DFT results

| Compound | System | Method | Remark | Result |
|---|---|---|---|---|
| CH3CO* → CH3* + CO* on Rh(211) | - | harmonic transition-state theory on rev-vdW-DF2 | this method missed its lab check on barriers | log10 kf(200 °C) in s⁻¹ 4.9; log10 kf(300 °C) in s⁻¹ 6.3; log10 kf(400 °C) in s⁻¹ 7.3; log10 kb (s⁻¹ per site, unit coverages) at 300 °C -0.1 |
| RuCl(CO)2* → RuCl(CO)* + CO* on Al-terminated RuAl(100) | - | harmonic transition-state theory on optB88-vdW//rev-vdW-DF2 | the same calculation in rev-vdW-DF2 missed its lab check on barriers | log10 kf(200 °C) in s⁻¹ -4.6; log10 kf(300 °C) in s⁻¹ -1.7; log10 kf(400 °C) in s⁻¹ 0.3; log10 kb (s⁻¹ per site, unit coverages) at 300 °C 7.9 |
| SiH2Cl2* → SiHCl2* + H* on the Si-terminated CoSi2(111) surface | - | harmonic transition-state theory on rev-vdW-DF2 | this method missed its lab check on barriers; the saddle is mainly another motion than the bond's breaking | log10 kf(200 °C) in s⁻¹ 8.9; log10 kf(300 °C) in s⁻¹ 9.4; log10 kf(400 °C) in s⁻¹ 9.9; log10 kb (s⁻¹ per site, unit coverages) at 300 °C 1.0; log10 of the probability of reaction per surface impingement from the gas at 300 °C -3.5 |
| reaction Ru(cymene)* → Ru(cyclo[C(C(CH3)2)CHCHC(CH3)CHCH])* + H* on Ru(10-11) | cymene: p-cymene | harmonic transition-state theory on rev-vdW-DF2 | this method missed its lab check on barriers | log10 kf(200 °C) in s⁻¹ 6.0; log10 kf(300 °C) in s⁻¹ 7.2; log10 kf(400 °C) in s⁻¹ 8.0; log10 kb (s⁻¹ per site, unit coverages) at 300 °C 0.2 |
| the reaction Mo(PhEt)2* → Mo(PhEt)* + PhEt* on Mo(110) | PhEt: ethylbenzene | harmonic transition-state theory on RPBE//rev-vdW-DF2 | the path may rise further; only an estimate, as no saddle converged; the reactant is unbound in this method, so this means little | log10 kf(200 °C) in s⁻¹ 1.1; log10 kf(300 °C) in s⁻¹ 3.1; log10 kf(400 °C) in s⁻¹ 4.4 |
| the reaction HI* + Br* → HBr* + I* on W(110) | - | harmonic transition-state theory on rev-vdW-DF2 | this method missed its lab check on barriers | log₁₀(k1/s⁻¹), forward step, per site with θ = 1 for each adsorbed reactant, T = 200 °C 10.6; log₁₀(k1/s⁻¹), forward step, per site with θ = 1 for each adsorbed reactant, T = 300 °C 10.9; log₁₀(k1/s⁻¹), forward step, per site with θ = 1 for each adsorbed reactant, T = 400 °C 11.1; log10 kb (s⁻¹ per site, unit coverages) at 300 °C 11.2 |
| reaction Ni(EtCp)* → Ni(cyclo[C(CHCH3)CHCHCHCH])* + H* on Al/Ni-terminated NiAl(110) | - | harmonic transition-state theory on r2SCAN+rVV10//rev-vdW-DF2 | the same calculation in rev-vdW-DF2 missed its lab check on barriers | log10 kf(200 °C) in s⁻¹ 3.3; log10 kf(300 °C) in s⁻¹ 5.0; log10 kf(400 °C) in s⁻¹ 6.2; log10 kb (s⁻¹ per site, unit coverages) at 300 °C 9.8 |
| Ti(NH)F2* → Ti(NH)F* + F* on N/Ti-terminated TiN(100) | - | harmonic transition-state theory on rev-vdW-DF2 | this method missed its lab check on barriers | log10 kf(200 °C) in s⁻¹ -5.9; log10 kf(300 °C) in s⁻¹ -2.7; log10 kf(400 °C) in s⁻¹ -0.4; log10 kb (s⁻¹ per site, unit coverages) at 300 °C 5.2 |
| breakdown of adsorbed Al(CH3CH(CH2)CH3)2Cl into surface-bound Al(CH3CH(CH2)CH3)Cl and CH3CH(CH2)CH3 fragments on the aluminum-terminated (110) face of Al3Ta | - | harmonic transition-state theory on rev-vdW-DF2 | this method missed its lab check on barriers; a pose with a barely broken bond is lower | log10 kf(200 °C) in s⁻¹ 10.8; log10 kf(300 °C) in s⁻¹ 11.1; log10 kf(400 °C) in s⁻¹ 11.3 |
| surface reaction Al(C2H5)3* + TiBr4* → Al(C2H5)3Br* + TiBr3* on the Al-terminated γ-TiAl(110) surface | - | harmonic transition-state theory on rev-vdW-DF2 | this method missed its lab check on barriers; the saddle is only one stage's, and another may be higher; DFT didn't follow the whole path | log₁₀(k1/s⁻¹), forward step, per site with θ = 1 for each adsorbed reactant, T = 200 °C 7.5; log₁₀(k1/s⁻¹), forward step, per site with θ = 1 for each adsorbed reactant, T = 300 °C 8.7; log₁₀(k1/s⁻¹), forward step, per site with θ = 1 for each adsorbed reactant, T = 400 °C 9.5; log10 kb (s⁻¹ per site, unit coverages) at 300 °C 10.3 |
| the reaction SiCl2SiCl3* → SiCl3* + SiCl2* on Si-terminated tetragonal MoSi2(112) precovered with 3.2 CH per nm² | 1.24 nm² cell | harmonic transition-state theory on rev-vdW-DF2 | this method missed its lab check on clean surfaces' barriers; the barrier may be too high, as the path starts above the reactants' lowest state; the surface itself rearranges | log10 kf(200 °C) in s⁻¹ 3.8; log10 kf(300 °C) in s⁻¹ 5.3; log10 kf(400 °C) in s⁻¹ 6.3 |
| transformation of surface-bound Ta(NH)F2 into surface-bound Ta(HF)NF on the nitrogen-terminated (10-11) face of epsilon-TaN | - | harmonic transition-state theory on RPBE//rev-vdW-DF2 | - | log10 kf(200 °C) in s⁻¹ -6.7; log10 kf(300 °C) in s⁻¹ -3.1; log10 kf(400 °C) in s⁻¹ -0.5; log10 kr (s⁻¹) for the reverse reaction at 300 °C 10.7 |
| SiF3I* dissociation into SiF3* and I* on the Si-terminated C49-TiSi2(021) surface (a < c < b) | - | harmonic transition-state theory on RPBE//rev-vdW-DF2 | the reactant is unbound in this method, so this means little | log10 kf(200 °C) in s⁻¹ 5.9; log10 kf(300 °C) in s⁻¹ 7.0; log10 kf(400 °C) in s⁻¹ 7.8 |
| surface reaction CH2CHCH(ads) + O(ads) → CH2CCH(ads) + OH(ads) on Cu(111) | - | harmonic transition-state theory on optB88-vdW//rev-vdW-DF2 | the same calculation in rev-vdW-DF2 missed its lab check on barriers | log₁₀(k1/s⁻¹), forward step, per site with θ = 1 for each adsorbed reactant, T = 200 °C 3.3; log₁₀(k1/s⁻¹), forward step, per site with θ = 1 for each adsorbed reactant, T = 300 °C 5.1; log₁₀(k1/s⁻¹), forward step, per site with θ = 1 for each adsorbed reactant, T = 400 °C 6.4; log10 kb (s⁻¹ per site, unit coverages) at 300 °C 2.3 |
| SiN(CH3)2* dissociation to N(CH3)2* and Si* on NiSi(111) with mixed Ni/Si termination | - | harmonic transition-state theory on optB88-vdW//rev-vdW-DF2 | the same calculation in rev-vdW-DF2 missed its lab check on barriers | log10 kf(200 °C) in s⁻¹ 12.2; log10 kf(300 °C) in s⁻¹ 12.4; log10 kf(400 °C) in s⁻¹ 12.6; log10 kb (s⁻¹ per site, unit coverages) at 300 °C 6.9 |
| reaction C6H6* → cyclo[CCHCHCHCHCH]* + H* on Mo/N-terminated β-Mo2N(001) | - | harmonic transition-state theory on RPBE//rev-vdW-DF2 | - | log10 kf(200 °C) in s⁻¹ 1.8; log10 kf(300 °C) in s⁻¹ 3.8; log10 kf(400 °C) in s⁻¹ 5.2; log10 kb (s⁻¹ per site, unit coverages) at 300 °C 7.0; log10 of the probability of reaction per surface impingement from the gas at 300 °C -5.4 |
| surface reaction CH3N(CH2)CH2CH(CH3)O(ads) + O(ads) → CH3N(CH)CH2CH(CH3)O(ads) + OH(ads) on Ni(111) | - | harmonic transition-state theory on RPBE//rev-vdW-DF2 | - | log₁₀(k1/s⁻¹), forward step, per site with θ = 1 for each adsorbed reactant, T = 200 °C 1.0; log₁₀(k1/s⁻¹), forward step, per site with θ = 1 for each adsorbed reactant, T = 300 °C 3.1; log₁₀(k1/s⁻¹), forward step, per site with θ = 1 for each adsorbed reactant, T = 400 °C 4.7; log10 kb (s⁻¹ per site, unit coverages) at 300 °C 1.7 |
| COH* → CO* + H* on the Si-terminated Mo5Si3(110) surface | - | harmonic transition-state theory on r2SCAN+rVV10//rev-vdW-DF2 | the same calculation in rev-vdW-DF2 missed its lab check on barriers | log10 kf(200 °C) in s⁻¹ 2.1; log10 kf(300 °C) in s⁻¹ 4.0; log10 kf(400 °C) in s⁻¹ 5.3; log10 kb (s⁻¹ per site, unit coverages) at 300 °C -4.7 |
| CHF2* → CF2* + H* on Ir(211) | - | harmonic transition-state theory on optB88-vdW//rev-vdW-DF2 | the same calculation in rev-vdW-DF2 missed its lab check on barriers; the saddle is mainly another motion than the bond's breaking | log10 kf(200 °C) in s⁻¹ 10.1; log10 kf(300 °C) in s⁻¹ 10.5; log10 kf(400 °C) in s⁻¹ 10.8; log10 kb (s⁻¹ per site, unit coverages) at 300 °C 3.9 |
| reaction Cu(acac)2* → Cu(CH3C(O)CHC(CH2)O)(acac)* + H* on Al-terminated θ-CuAl2(001) precovered with 15.9 Al per nm² | 1.83 nm² cell, acac: acetylacetonate | harmonic transition-state theory on RPBE//rev-vdW-DF2 | a bond is so stretched that an adsorbate may be little more than its pieces; an adsorbed state may be short-lived; it may split as it lands; may be too fast, as any rise to the separated fragments isn't counted | log10 kf(200 °C) in s⁻¹ -2.2; log10 kf(300 °C) in s⁻¹ 0.3; log10 kf(400 °C) in s⁻¹ 2.0 |
| the reaction CO* → C* + O* on Ru/Si-terminated CsCl-type RuSi(110) | - | harmonic transition-state theory on optB88-vdW//rev-vdW-DF2 | the same calculation in rev-vdW-DF2 missed its lab check on barriers; a much lower path may exist | log10 kf(200 °C) in s⁻¹ -16.9; log10 kf(300 °C) in s⁻¹ -11.9; log10 kf(400 °C) in s⁻¹ -8.3; log10 kb (s⁻¹ per site, unit coverages) at 300 °C -2.5; log10 of the probability of reaction per surface impingement from the gas at 300 °C -13.1 |
| the reaction Co(PF3)* → Co* + PF3* on Co/Si-terminated CoSi(100) | - | harmonic transition-state theory on rev-vdW-DF2 | this method missed its lab check on barriers | log10 kf(200 °C) in s⁻¹ 8.0; log10 kf(300 °C) in s⁻¹ 8.8; log10 kf(400 °C) in s⁻¹ 9.4; log10 kb (s⁻¹ per site, unit coverages) at 300 °C 9.0 |
| reaction HMe-amd* → Me-amd* + H* on Sc/Si-terminated ScSi(010) (axes c < a < b) | HMe-amd: N,N'-dimethylacetamidine, Me-amd: N,N'-dimethylacetamidinate | harmonic transition-state theory on RPBE//rev-vdW-DF2 | the program warned about an electronic state | log10 kf(200 °C) in s⁻¹ 10.6; log10 kf(300 °C) in s⁻¹ 11.2; log10 kf(400 °C) in s⁻¹ 11.6; log10 kb (s⁻¹ per site, unit coverages) at 300 °C -2.3; log10 of the probability of reaction per surface impingement from the gas at 300 °C -2.7 |
| reaction W(C6H6)* → W(cyclo[CCHCHCHCHCH])* + H* on Si-terminated tetragonal WSi2(112) | - | harmonic transition-state theory on r2SCAN+rVV10//rev-vdW-DF2 | the same calculation in rev-vdW-DF2 missed its lab check on barriers | log10 kf(200 °C) in s⁻¹ -5.0; log10 kf(300 °C) in s⁻¹ -1.8; log10 kf(400 °C) in s⁻¹ 0.4; log10 kb (s⁻¹ per site, unit coverages) at 300 °C -5.5 |